Simulation summary

N on O's site with added H near the interface of amorphous HfO2 on amorphous In3GaZn2O8, 0.5 Å into the amorphous In3GaZn2O8 from interface 1 / hybrid DFT (HSE06) (remark: one site in one model; includes a wider rearrangement of the stack; not checked against measurements) / binding energy (positive if bound) relative to interstitial H 6.3 Å into the amorphous In3GaZn2O8 (Fermi level at the CBM of amorphous In3GaZn2O8) 1.37 eV